{"compound": "SiO2 on 4H-SiC(11-20)", "system": "O atom (bonded to 2 Si at 1.63 to 1.64 Å with an angle of 129°; 2.7 Å from the defect's centre; 0.5 Å into the amorphous SiO2 from the interface) at N on C's site with added H (charge 0; 2.1 Å into the 4H-SiC from the interface) in a stack", "method": "r2SCAN ΔSCF on HSE06 geometries", "remark": "atoms' shifts narrowly missed their lab check; one small model of the interface", "change in the same atom's O 1s binding energy on introducing the defect [eV]": 0.24}
{"compound": "Ru(0001) (clean surface)", "system": "O atom (bonded to C and Hf) of intact adsorbed Hf(OtBu)4, surface coverage 0.63 nm⁻²", "method": "PBEsol ΔSCF on r2SCAN+rVV10 geometries", "remark": "not checked against measurements", "core-level O 1s binding-energy shift (relative to O bonded to C and Hf in gaseous Hf(OtBu)4, after adding the adsorbate-free surface's work function) [eV]": -0.18}
{"compound": "a-HfO2/a-SiO2 stack", "system": "O atom (bonded to 1 H at 0.98 Å, 1 Si at 1.66 Å and 1 Hf at 2.35 Å; bonded to the added H; 0.7 Å into the amorphous SiO2 from the interface) at interstitial H (charge +1; 0.9 Å into the amorphous SiO2 from the interface) in a stack", "method": "r2SCAN ΔSCF on HSE06 geometries", "remark": "atoms' shifts narrowly missed their lab check; one small model of the interface", "change in the same atom's O 1s binding energy on introducing the defect [eV]": 2.97}
{"compound": "hydroxylated wurtzite ZnO(0001), with 5.6 bridging OH per nm²", "system": "O atom (in HO2; bonded to O, and to Zn of the surface; accepting an H bond from O) of reacted H2O2 (split into HO2 (on Zn) and H (on O)), coverage 0.92 per nm²", "method": "r2SCAN ΔSCF on r2SCAN+rVV10 geometries", "remark": "not checked against measurements; the slab has an unscreened polarization field; other products may be lower; less sure, as electrons probably drifted into a level that the hole pulls down", "BE(O 1s) − BE(O 1s of O bonded to H and O in gaseous H2O2) [eV]": -6.19, "final-state effect on the O 1s CLS relative to gaseous H2O2 (O bonded to H and O) [eV]": -3.15}
{"compound": "a-ZrO2/a-Al2O3 stack", "system": "O atom (bonded to 3 Zr at 2.02 to 2.25 Å; 4.0 Å from the defect's centre; 4.8 Å into the amorphous ZrO2 from the interface) at interstitial H (charge -1; 2.0 Å into the amorphous ZrO2 from the interface) in a stack", "method": "PBEsol ΔSCF on HSE06 geometries", "remark": "atoms' shifts narrowly missed their lab check; one small model of the interface", "change in the same atom's O 1s binding energy on introducing the defect [eV]": -0.33, "O 1s chemical shift due to initial-state effects, relative to the same atom in the defect-free system [eV]": -0.28, "final-state component of the O 1s CLS vs. the same atom in the defect-free cell [eV]": -0.05}
{"compound": "monoclinic HfO2", "space_group": "P21/c", "system": "Ca_Hf–Cu_i pair, charge -1, atom: O with 1 Cu at 1.97 Å, 2 Hf at 2.04 to 2.10 Å and 1 Ca at 2.30 Å, 2.0 Å from the defect", "method": "PBEsol ΔSCF on r2SCAN geometries", "remark": "such values missed their lab check", "O 1s BE shift referenced to the same crystallographic site in the pristine host [eV]": -0.25, "O 1s core-level binding energy shift relative to the average over O sites in the perfect crystal [eV]": -0.49}
{"compound": "amorphous In-Ga-Zn-O (In:Ga:Zn = 5:1:3)", "system": "O atom (of those within 4 Å) whose 1s level changes most at an O vacancy holding two H (charge 0)", "method": "HSE06 ΔSCF on r2SCAN geometries", "remark": "not checked against measurements; a learned potential made the glass; some sites include a lasting rearrangement of the glass", "ΔEB(O 1s) relative to the O average in the defect-free film (mean of 6 sites) [eV]": -0.16, "ΔBE(O 1s) relative to the O mean in the defect-free film (min of 6 sites) [eV]": -0.96, "O 1s BE shift vs. the defect-free film's O mean (highest of 6 sites) [eV]": 0.42, "1-sigma scatter of the oxygen 1s core-electron binding energy shift (ΔCEBE) across 6 sites [eV]": 0.59}
{"compound": "amorphous Al2O3 between TaN(001) electrodes with 4.8 more O per nm²", "system": "O atom (bonded to 1 Si at 1.72 Å and 2 Al at 1.84 Å; bonded to the added Si; 3.9 Å into the amorphous Al2O3 from the electrode's outer plane) at Si on Al's site (2.9 Å into the amorphous Al2O3 from the electrode's outer plane) in a stack", "method": "r2SCAN ΔSCF", "remark": "atoms' shifts narrowly missed their lab check; one small model of the interface; the stack has a lower, rebuilt form; the shift's zero is unsure by a few tenths of an eV", "O 1s binding energy minus its average over sites 3 to 5.5 Å from the metal in amorphous Al2O3 without the defect [eV]": 1.34}
{"compound": "a-GaZnO (Ga:Zn = 1:1)", "system": "O atom (of a hydroxyl; neighbours Ga at 2.02 Å (which has 6 O), Zn at 2.11 Å (3 O), Zn at 2.12 Å (4 O); H at 0.983 Å; 0.98 Å from the defect) at interstitial H (charge -1; as a hydroxyl; nearest metals Zn at 2.2 Å, Zn at 2.3 Å, Ga at 2.4 Å, Ga at 2.5 Å and Zn at 2.6 Å)", "method": "LAK ΔSCF on r2SCAN geometries", "remark": "a learned potential made the glass; metals trap two of the electrons; includes a lasting rearrangement of the glass; without the cell's charged background, about 0.2 eV higher per unit of positive charge", "O 1s core-level shift (CLS) from the mean O binding energy in the pristine film [eV]": 1.04}
{"compound": "a-InGaO (In:Ga = 1:2)", "system": "O atom (neighbours In at 2.10 Å (which has 5 O), In at 2.15 Å (5 O), In at 2.16 Å (6 O); 2.56 Å from the defect) at interstitial H (charge -1; as H on metal; nearest metals In at 1.8 Å, Ga at 2.3 Å, Ga at 2.5 Å, In at 3.0 Å and In at 3.1 Å)", "method": "LAK ΔSCF on r2SCAN geometries", "remark": "not checked against measurements; a learned potential made the glass; usually not the lowest form at this charge; without the cell's charged background, about 0.2 eV higher per unit of positive charge", "O 1s core-level shift (CLS) from the mean O binding energy in the pristine film [eV]": -1.23}
{"compound": "Si(001)–SiO2 interface", "system": "O atom (bonded to 1 H at 1.00 Å and 1 Si at 1.59 Å with an angle of 117°; 3.3 Å from the defect's centre; 4.0 Å into the amorphous SiO2 from the interface) at a Si dangling bond (backed by three O) with added S (charge -1; 2.9 Å into the amorphous SiO2 from the interface) in a stack", "method": "HSE06 ΔSCF", "remark": "atoms' shifts narrowly missed their lab check; one small model of the interface", "O 1s XPS peak shift toward higher binding energy from the average position inside the amorphous SiO2 before the defect is introduced [eV]": -1.80}
{"compound": "amorphous In-Zn oxide (In:Zn = 5:1)", "system": "O atom (of a hydroxyl; neighbours In at 2.11 Å (which has 6 O), In at 2.25 Å (5 O), In at 2.26 Å (6 O); H at 0.982 Å; 0.98 Å from the defect) at interstitial H (charge -1; as a hydroxyl; nearest metals Zn at 2.2 Å, In at 2.3 Å, In at 2.6 Å, In at 2.8 Å and In at 3.4 Å)", "method": "HSE06 ΔSCF on r2SCAN geometries", "remark": "a learned potential made the glass; it may ionize in a larger cell; metals trap two of the electrons, and in HSE06 such forms are almost never as stable as charge +1; without the cell's charged background, about 0.2 eV higher per unit of positive charge", "O 1s core-level shift (CLS) from the mean O binding energy in the pristine film [eV]": 1.38}
{"compound": "amorphous InGaZnO4", "system": "O atom (neighbours Ga at 1.91 Å (which has 3 O), Zn at 1.97 Å (4 O), In at 2.20 Å (6 O), Zn at 2.24 Å (5 O); 2.88 Å from the defect) at an O vacancy holding one H (charge -1; as H on metal; the missing O was bonded to 1 In, 1 Ga and 1 Zn; nearest metals Zn at 1.7 Å, In at 1.9 Å, Ga at 2.3 Å, Ga at 2.6 Å and Ga at 3.1 Å)", "method": "r2SCAN ΔSCF", "remark": "not checked against measurements; a learned potential made the glass; it may ionize in a larger cell; metals trap two of the electrons, and in HSE06 such forms are almost never as stable as charge +1; without the cell's charged background, about 0.2 eV higher per unit of positive charge", "O 1s core-level shift (CLS) from the mean O binding energy in the pristine film [eV]": -0.09}
{"compound": "a-HfO2 between two TaN(001) contacts (4.8 extra O/nm²)", "system": "O atom (bonded to 1 Hf at 1.98 Å and 3 Ta at 2.06 to 2.49 Å; 1.1 Å from the defect's centre; 1.2 Å outside the electrode's outer plane) at an N vacancy (0.3 Å outside the electrode's outer plane) in a stack", "method": "PBEsol ΔSCF on r2SCAN geometries", "remark": "atoms' shifts narrowly missed their lab check; one small model of the interface; the stack has a lower, rebuilt form; includes a wider rearrangement of the stack; atoms move off their sites", "change in the same atom's O 1s binding energy on introducing the defect [eV]": 0.88, "O 1s chemical shift due to initial-state effects, relative to the same atom in the defect-free system [eV]": 1.21, "final-state component of the O 1s CLS vs. the same atom in the defect-free cell [eV]": -0.33}
{"compound": "a-HfO2/a-InGa3Zn2O8 stack", "system": "O atom (bonded to 2 Ga at 1.81 to 1.88 Å and 1 Zn at 1.93 Å; 3.2 Å from the defect's centre; 5.6 Å into the amorphous InGa3Zn2O8 from the other interface) at an O vacancy with added N (charge -1; 6.2 Å into the amorphous InGa3Zn2O8 from the interface) in a stack", "method": "r2SCAN ΔSCF on HSE06 geometries", "remark": "atoms' shifts narrowly missed their lab check; one small model of the interface; includes a wider rearrangement of the stack", "change in the same atom's O 1s binding energy on introducing the defect [eV]": -0.35}
{"compound": "a-InGaO (In:Ga = 1:5)", "system": "O atom (neighbours Ga at 1.88 Å (which has 5 O), Ga at 1.92 Å (5 O), Ga at 1.92 Å (5 O)), defect-free, melt-quenched sample 7", "method": "LAK ΔSCF on r2SCAN geometries", "remark": "not checked against measurements; a learned potential made the glass", "O 1s core-level shift (CLS) from the mean O binding energy in the pristine film [eV]": -0.36}
{"compound": "a-HfO2/a-InGaZnO4 stack", "system": "O atom (bonded to 1 Ga at 1.79 Å, 1 Zn at 1.95 Å and 1 In at 2.23 Å; 2.7 Å from the defect's centre; 5.0 Å into the amorphous InGaZnO4 from the interface) at an O vacancy (charge +2; 6.3 Å into the amorphous InGaZnO4 from the interface) in a stack", "method": "r2SCAN ΔSCF on HSE06 geometries", "remark": "atoms' shifts narrowly missed their lab check; one small model of the interface; includes a wider rearrangement of the stack; atoms move off their sites", "change in the same atom's O 1s binding energy on introducing the defect [eV]": 0.18}
{"compound": "alpha-quartz SiO2", "space_group": "P3221", "system": "Hf on Si's site next to a vacancy of O, charge +2, atom: O with 1 Si at 1.61 Å and 1 Hf at 1.94 Å, 1.9 Å from the defect", "method": "PBEsol ΔSCF on r2SCAN geometries", "remark": "such values missed their lab check; an unsure alignment", "O 1s core-electron binding energy shift (ΔCEBE) relative to the pristine lattice [eV]": 0.47}
{"compound": "HfZrO4", "space_group": "Pc", "system": "Sc_Hf–Sc_Hf pair, polar orthorhombic phase, Hf and Zr in alternate (001) planes, charge 0, atom: O with 1 O at 1.49 Å, 2 Sc at 2.19 to 2.26 Å and 1 Zr at 2.36 Å, 2.2 Å from the defect", "method": "r2SCAN ΔSCF", "remark": "such values missed their lab check", "O 1s BE shift referenced to the same crystallographic site in the pristine host [eV]": 2.56, "O 1s core-level binding energy shift relative to the average over O sites in the perfect crystal [eV]": 2.34, "O 1s initial-state CLS vs. the equivalent site in defect-free bulk [eV]": 2.52, "final-state contribution to the O 1s core-level shift relative to the same site in the perfect crystal [eV]": 0.04}
{"compound": "amorphous Al2O3 on amorphous InGaZn4O7", "system": "O atom (bonded to 2 Al at 1.74 to 1.76 Å and 1 Zn at 1.93 Å; bonded to the added Zn; 3.1 Å into the amorphous Al2O3 from the interface) at Zn on Al's site (charge -1; 2.1 Å into the amorphous Al2O3 from the interface) in a stack", "method": "r2SCAN ΔSCF on HSE06 geometries", "remark": "atoms' shifts narrowly missed their lab check; one small model of the interface", "change in the same atom's O 1s binding energy on introducing the defect [eV]": -1.14}
{"compound": "Ir(111) with one fcc-bound O atom per four top-layer Ir atoms (2×2 periodicity)", "system": "O atom (in C3CoNO4; bonded to C; O-C 1.13 Å) of reacted Co(CO)3(NO) (split into C2CoNO3 (on Ir) and CO (on Ir and O)), surface coverage 0.98 nm⁻²", "method": "RPBE ΔSCF on r2SCAN+rVV10 geometries", "remark": "not checked against measurements; other products may be lower; a charge-transfer final state, so the main line may lie higher", "ΔBE(O 1s) vs. O bonded to C in Co(CO)3(NO)(g) (adsorbate-free surface work function Φ added) [eV]": -1.65}
{"compound": "amorphous In-Ga-Zn-O (In:Ga:Zn = 3:1:1)", "system": "O atom (neighbours Ga at 1.85 Å (which has 4 O), In at 2.11 Å (6 O), In at 2.19 Å (4 O); 2.78 Å from the defect) at interstitial H (charge -1; as H on metal; nearest metals In at 1.8 Å, In at 1.9 Å, In at 3.1 Å, In at 3.3 Å and Ga at 3.4 Å)", "method": "LAK ΔSCF on r2SCAN geometries", "remark": "not checked against measurements; a learned potential made the glass; usually not the lowest form at this charge; without the cell's charged background, about 0.2 eV higher per unit of positive charge", "O 1s core-level shift (CLS) from the mean O binding energy in the pristine film [eV]": -0.23}
{"compound": "a-InZnO (In:Zn = 1:5)", "system": "O atom (of a hydroxyl; neighbours Zn at 1.94 Å (which has 4 O), Zn at 1.97 Å (4 O), Zn at 2.40 Å (4 O); H at 1.014 Å; 1.01 Å from the defect) at interstitial H (charge +1; as a hydroxyl; nearest metals Zn at 2.3 Å, Zn at 2.4 Å, Zn at 2.5 Å, Zn at 2.6 Å and Zn at 3.1 Å)", "method": "HSE06 ΔSCF on r2SCAN geometries", "remark": "a learned potential made the glass; without the cell's charged background, about 0.2 eV higher per unit of positive charge", "O 1s core-level shift (CLS) from the mean O binding energy in the pristine film [eV]": 1.23}
{"compound": "amorphous HfO2 between TiN(001) electrodes", "system": "O atom (bonded to 3 Hf at 2.04 to 2.13 Å; 2.0 Å from the defect's centre; 3.5 Å into the amorphous HfO2 from the electrode's outer plane) at interstitial H (1.6 Å into the amorphous HfO2 from the electrode's outer plane) in a stack", "method": "PBEsol ΔSCF on r2SCAN geometries", "remark": "atoms' shifts narrowly missed their lab check; one small model of the interface; the stack has a lower, rebuilt form; includes a wider rearrangement of the stack; atoms move off their sites", "change in the same atom's O 1s binding energy on introducing the defect [eV]": -0.07, "O 1s chemical shift due to initial-state effects, relative to the same atom in the defect-free system [eV]": -0.29, "final-state component of the O 1s CLS vs. the same atom in the defect-free cell [eV]": 0.22}
{"compound": "rutile TiO2", "space_group": "P42/mnm", "system": "Mg_Ti–V_O pair, charge 0, atom: O with 2 Ti at 1.85 to 1.87 Å and 1 Mg at 1.94 Å, 1.9 Å from the defect", "method": "HSE06 ΔSCF on r2SCAN geometries", "remark": "such values missed their lab check", "O 1s core-electron binding energy shift (ΔCEBE) relative to the pristine lattice [eV]": -0.17}
{"compound": "amorphous In-Ga-Zn-O (In:Ga:Zn = 1:4:1)", "system": "O atom (neighbours Ga at 1.87 Å (which has 5 O), Ga at 1.89 Å (5 O), In at 2.14 Å (6 O); 2.59 Å from the defect) at an O vacancy holding one H (charge -1; as H on metal; the missing O was bonded to 2 Ga; nearest metals Ga at 1.9 Å, Ga at 2.3 Å, Zn at 2.6 Å, Ga at 2.9 Å and Zn at 3.0 Å)", "method": "LAK ΔSCF on r2SCAN geometries", "remark": "not checked against measurements; a learned potential made the glass; metals trap two of the electrons, and in HSE06 such forms are almost never as stable as charge +1; without the cell's charged background, about 0.2 eV higher per unit of positive charge", "O 1s core-level shift (CLS) from the mean O binding energy in the pristine film [eV]": -0.56}
{"compound": "amorphous In-Zn oxide (In:Zn = 2:1)", "system": "O atom (neighbours In at 2.09 Å (which has 5 O), In at 2.17 Å (5 O), In at 2.19 Å (6 O), In at 2.35 Å (6 O)), defect-free, quenched sample 7", "method": "r2SCAN ΔSCF", "remark": "not checked against measurements; a learned potential made the glass", "O 1s core-level shift (CLS) from the mean O binding energy in the pristine film [eV]": 0.43}
{"compound": "amorphous SiO2 on amorphous InGaZnO4", "system": "O atom (bonded to 1 Si at 1.69 Å, 1 Ga at 1.87 Å and 1 In at 2.33 Å; 3.0 Å from the defect's centre; 0.1 Å into the amorphous InGaZnO4 from the interface) at an O vacancy with added S (charge 0; 1.5 Å into the amorphous InGaZnO4 from the interface) in a stack", "method": "HSE06 ΔSCF", "remark": "atoms' shifts narrowly missed their lab check; one small model of the interface", "change in the same atom's O 1s binding energy on introducing the defect [eV]": -0.25}
{"compound": "amorphous In-Zn oxide (In:Zn = 1:2)", "system": "O atom (neighbours Zn at 1.99 Å (which has 4 O), Zn at 2.02 Å (3 O), In at 2.08 Å (4 O), Zn at 2.20 Å (4 O); 2.52 Å from the defect) at an O vacancy holding one H (charge +1; as H on metal; the missing O was bonded to 1 In and 3 Zn; nearest metals Zn at 1.7 Å, In at 1.9 Å, Zn at 2.2 Å, Zn at 2.7 Å and In at 3.3 Å)", "method": "HSE06 ΔSCF on r2SCAN geometries", "remark": "not checked against measurements; a learned potential made the glass; without the cell's charged background, about 0.2 eV higher per unit of positive charge", "O 1s core-level shift (CLS) from the mean O binding energy in the pristine film [eV]": 0.38}
{"compound": "bare Cu(100)", "system": "O atom (bonded to H and O, and to Cu of the surface; one of 2 alike) of intact adsorbed H2O2, coverage 0.99 per nm²", "method": "PBEsol ΔSCF on r2SCAN+rVV10 geometries", "remark": "not checked against measurements; at best metastable, as a reacted form is lower", "O 1s core-level shift relative to O bonded to H and O in gas-phase H2O2 (adsorbate-free surface's work function added) [eV]": -3.98}
{"compound": "amorphous In-Ga-Zn-O (In:Ga:Zn = 3:2:1)", "system": "O atom (neighbours Ga at 1.93 Å (which has 5 O), Ga at 1.95 Å (5 O), In at 2.27 Å (6 O), In at 2.47 Å (6 O)), defect-free, melt-quenched sample 7", "method": "r2SCAN ΔSCF", "remark": "not checked against measurements; a learned potential made the glass", "O 1s core-level shift (CLS) from the mean O binding energy in the pristine film [eV]": 0.08}
{"compound": "a-GaZnO (Ga:Zn = 5:1)", "system": "O atom (neighbours Ga at 1.83 Å (which has 4 O), Ga at 1.87 Å (4 O), Zn at 2.04 Å (5 O); 2.43 Å from the defect) at interstitial H (charge -1; as H on metal; nearest metals Ga at 1.5 Å, Zn at 2.2 Å, Ga at 2.7 Å, Ga at 3.0 Å and Ga at 3.3 Å)", "method": "LAK ΔSCF on r2SCAN geometries", "remark": "not checked against measurements; a learned potential made the glass; usually not the lowest form at this charge; includes a lasting rearrangement of the glass; without the cell's charged background, about 0.2 eV higher per unit of positive charge", "O 1s core-level shift (CLS) from the mean O binding energy in the pristine film [eV]": -0.23}